Computed values

bare α-quartz SiO2(0001), closed by siloxane bridges, band of the symmetric Hf-N stretch of N bonded to two C and Hf (mixed with the rock of CH3 bonded to C; skeletal bend at N bonded to two C and Hf; one mode per cell) at the reacting site after the step Hf(NEtMe)4 → Hf(NEtMe)3* + NEtMe*, 1.4 nm² cell; r²SCAN+rVV10 (remark: the product may have lower forms); mean length of the stretching bonds: 2.032 Å; Cartesian force constant between the bond's two atoms (along the bond): 18.6 eV/Å²; share of the named motion in the band: 26 %
otherwise H-covered Si(001)-2×1, band of the antisymmetric Ge-H stretch of GeH3 bonded to Si (4 modes per cell) at the reacting site after the step Ge2H6(g) → GeH3* + GeH3* (at the two atoms of one dimer (bare Si and bare Si)), 2.4 nm² cell; r²SCAN+rVV10 (remark: the product may have lower forms); mean length of the stretching bonds: 1.530 Å; Cartesian force constant between the bond's two atoms (along the bond): 15.6 eV/Å²